yavapaiite (KFe(SO4)2) / r2SCAN+U / mean Bader charge (K) 0.91 e / mean Bader charge (Fe) 2.07 e / mean Bader charge (S) 4.11 e / mean Bader charge (O) -1.40 e
Cu3Ni(OH)6Br2 (space group #166) / r2SCAN+U / mean Bader charge (Cu) 1.22 e / mean Bader charge (Ni) 1.35 e / mean Bader charge (O) -1.20 e / mean Bader charge (H) 0.59 e / mean Bader charge (Br) -0.65 e
RhGa3 (space group #136) / DFT-r2SCAN / mean Bader charge (Rh) -0.99 e / mean Bader charge (Ga) 0.33 e
C12H8Cl2N2 (space group #14) / r2SCAN+rVV10 / mean Bader charge (C) 0.07 e / mean Bader charge (H) 0.09 e / mean Bader charge (N) -0.51 e / mean Bader charge (Cl) -0.25 e
Au4Zn5 (space group #139) / DFT-r2SCAN / mean Bader charge (Au) -0.55 e / mean Bader charge (Zn) 0.44 e
Mg2SnS (space group R-3m) / DFT-r2SCAN / mean Bader charge (Mg) 1.63 e / mean Bader charge (Sn) -1.45 e / mean Bader charge (S) -1.80 e
beta-Mg2V2O7 / DFT-r2SCAN / mean Bader charge (Mg) 1.78 e / mean Bader charge (V) 2.31 e / mean Bader charge (O) -1.17 e
LaScAu4In2 (space group R-3m) / DFT-r2SCAN / mean Bader charge (La) 1.61 e / mean Bader charge (Sc) 1.67 e / mean Bader charge (Au) -1.05 e / mean Bader charge (In) 0.45 e
La3ScAu2 (space group Ibam) / DFT-r2SCAN / mean Bader charge (La) 1.14 e / mean Bader charge (Sc) 1.48 e / mean Bader charge (Au) -2.45 e
Sc3Mg3Zn2 (space group #160) / DFT-r2SCAN / mean Bader charge (Sc) 1.20 e / mean Bader charge (Mg) 0.54 e / mean Bader charge (Zn) -2.61 e
PaCo2Ir (space group P4/mmm) / DFT-r2SCAN / mean Bader charge (Pa) 1.38 e / mean Bader charge (Co) -0.14 e / mean Bader charge (Ir) -1.11 e
BaAg4 (space group Fmmm) / DFT-r2SCAN / mean Bader charge (Ba) 1.33 e / mean Bader charge (Ag) -0.33 e